Formula & Symmetry & System & Functional & Remark & Result \\
\hline
tetragonal polymorph of HfO$_2$ (P42/nmc) with titanium replacing 6.25% of the host cations & - & ε$_{xx}$ = ε$_{yy}$ = -3% referred to the polar phase's (001) plane, this phase's own lowest-energy orientation, one SQS realization, Hf$_{30}$Ti$_2$O$_{64}$ & r2SCAN+rVV10 & the tetragonal cell is distorted, and is tetragonal only on average & average AIM (Bader) charge of Ti 2.34 e; average AIM (Bader) charge of Hf 2.73 e; average AIM (Bader) charge of O -1.35 e \\
the reactant complex of the gas-phase protolysis Si(CH3)3(N(CH3)2) + HCOOH → Si(CH3)2(N(CH3)2)(OCHO) + CH4 & - & singlet & PBE0-D3(BJ)//ωB97X-D3(BJ) & not checked against measurements & H(298 K) − ΣH(free reactants, 298 K) -52.5 kJ/mol \\
BH$_2$Cl on Co(0001) & - & - & detailed balance with unit sticking on r2SCAN+rVV10//rev-vdW-DF2 & the same calculation in rev-vdW-DF2 missed its lab check on binding energies & log10 of the desorption rate constant in s⁻¹ at 200 °C -6.0; log10 of the desorption rate constant in s⁻¹ at 300 °C -2.0; log10 of the desorption rate constant in s⁻¹ at 400 °C 0.8 \\
non-crystalline In–Ga–Zn oxide with [In]:[Ga]:[Zn] = 5:1:6 & - & Zn atom (bonded to 4 O; 3.37 Å from the defect) at interstitial H (charge +1; as a hydroxyl; nearest metals Zn at 2.4 Å, Zn at 2.5 Å, In at 2.5 Å, Zn at 2.5 Å and Ga at 2.6 Å) & r²SCAN & such values missed their lab check; a learned potential made the glass & nuclear quadrupole coupling constant C_Q of ⁶⁷Zn 13.7 MHz; asymmetry η$_Q$ of the quadrupole coupling tensor 0.71 \\
gaseous ZnCl2 in the saturated vapor over solid ZnCl2 & - & framework structure, space group I-42d, 2 formula units per primitive cell & r2SCAN+rVV10//rev-vdW-DF2 & the same calculation in rev-vdW-DF2 missed its lab check on differences between like compounds; melting and decomposition are ignored & mole fraction at the temperature giving a vapor pressure of 1 Torr 0.98 \\
(100) face of Cu$_2$O with 5.6 bridging OH groups per square nanometer, as a model of natively oxidized copper, against methylated amorphous SiO$_2$ with 2.8 Si-CH$_3$ and 1.4 OH groups per square nanometer, as a model of SiOCH & - & initial uptake of bis(ethylcyclopentadienyl)ruthenium after the inhibitor acetylacetone (enol) (100 Pa; a layer with a one-molecule gap in each cell wherever it stays), precursor partial pressure 10 Pa & transition-state theory on HSE06-D3(BJ)//r2SCAN+rVV10 (no better than guessing on published processes) & r2SCAN+rVV10 missed its lab check on sticking probabilities; first steps on ideal surfaces, not a film's selectivity; one patch of a glass that a learned potential made; the limits are for a further step that takes 1 s or no time; the slab may have a lower form; this approach missed its lab check on selectivity; uptake on SiOCH may be too high; uptake on oxidised Cu may be too low & lower limit of log10 of the uptake rate on oxidised Cu over that on SiOCH at 150 °C 8.2; upper end of the estimated range of log10 of the oxidized Cu to SiOCH uptake rate ratio at 150 °C 11.5 \\
amorphous In-Zn oxide (In:Zn = 1:1) & - & In atom (neighbours O at 2.13, 2.14, 2.16, 2.20, 2.31 and 2.43 Å; nearest metal Zn at 3.11 Å; 4.53 Å from the defect) at an O vacancy (charge +1; the missing O was bonded to 3 In and 1 Zn; nearest metals In at 2.1 Å, In at 2.5 Å, Zn at 2.6 Å, In at 2.9 Å and Zn at 3.4 Å) & LAK on r2SCAN geometries & not checked against measurements; a learned potential made the glass; it may ionize in a larger cell; the isotropic part lacks core polarization; this form is never the stable one in HSE06 & isotropic hyperfine constant A$_{iso}$ of ¹¹⁵In 83.0 MHz; smallest-magnitude principal value of the ¹¹⁵In hyperfine tensor 80.0 MHz; principal ¹¹⁵In hyperfine coupling constant of intermediate magnitude 81.0 MHz; largest-magnitude eigenvalue of the In-115 hyperfine matrix 89.0 MHz \\
Mo(110) (clean surface) & - & HfCl4 adsorbed on a full inhibitor layer of bis(dimethylamino)dimethylsilane (bound by SiMe2(NMe2)2 → SiC6H17N2* + ½ H2; 2.0 per nm²), 1.54 nm² surface unit cell & optB88-vdW//r2SCAN+rVV10 & not checked against measurements; it binds more strongly between the inhibitors & molecular ΔE$_{ads}$ (negative for binding) -0.64 eV \\
wurtzite AlN & P6$_3$mc, hexagonal & Ta interstitial defect & DD-RSH-CAM & a lower state may be missing; a further charge may be stable; this method missed its lab check & most positive stable charge 5 e; q$_{min}$ (lowest stable charge state) -1 e \\
alpha-quartz SiO$_2$ & - & defect pair of C replacing O and C replacing Si, charge 0, C1 symmetry, local vibrational mode: the highest of 3, shared by the defect's C and C & r²SCAN & its lab check passed, but had no case like this & harmonic vibrational frequency 1622 1/cm; harmonic vibrational frequency with carbon-13 substituted for both of the defect's carbon-12 atoms 1564 1/cm \\
CuAl & C2/m & Co on Al's site, the 2d Al site, cell with β = 125° & RPBE & it's magnetic in only some functionals & on-site magnetic moment of the Co point defect, component along the net moment of the supercell 0.00 Bohr magnetons \\
gas-phase oxidative addition Pt(CH3)2(cod) + CH4 → PtH(CH3)3(cod) & - & cod: 1,5-cyclooctadiene & ωB97X-D3(BJ) & the path may end in a higher isomer of the product & interatomic distance of the former C–H bond in the product 3.74 Å; Mayer bond order (MBO) of the cleaved C–H bond in the product 0.12; new Pt–C bond length in the product 2.16 Å; Pt–C Mayer bond order in the product (new bond) 0.81; new Pt–H bond length in the product 1.61 Å; Pt–H Mayer bond order in the product (new bond) 0.74 \\
hydroxylated alpha-phase Al$_2$O$_3$ (0001) with 15.3 × 10¹⁴ bridging OH groups per cm² & - & O atom (bonded to C and Hf; accepting an H bond from O; one of 4 alike) of intact adsorbed Hf(OEt)4, coverage = 0.73/nm2 & HSE06 ΔSCF on r2SCAN+rVV10 geometries & its lab check passed, but had no case like this & O 1s core-level binding energy (CLBE, from the surface's pre-adsorption vacuum level, aligned to one measured peak) 535.75 eV; O 1s binding energy shift relative to the substrate peak 1.60 eV \\
reduced-density amorphous InGaZnO$_4$ (ρ = 5.53 g cm⁻³) & - & In atom (bonded to 6 O; 3.68 Å from the defect) at an O vacancy holding two H (charge 0; as two H on metals; the missing O was bonded to 3 In and 1 Ga; nearest metals Ga at 1.9 Å, In at 2.3 Å, In at 2.4 Å, In at 2.8 Å and In at 3.6 Å) & HSE06 on r2SCAN geometries & such values missed their lab check, which had only other elements; a learned potential made the glass; includes a lasting rearrangement of the glass & ¹¹⁵In quadrupole coupling C_Q (eQV_zz/h) -214 MHz \\
Al(CH$_3$)Cl(a) → Al(CH$_3$)(a) + Cl(a) on the Al-terminated (001) face of θ-CuAl$_2$ & - & - & rev-vdW-DF2 & this method missed its lab check & activation energy (E$_a$) relative to the adsorbed reactant state 0.43 eV \\
orthorhombic MoF$_6$ & - & - & rev-vdW-DF2 & has imaginary modes & energy of a Im$\bar{3}$m polymorph relative to this structure 0.026 eV/atom \\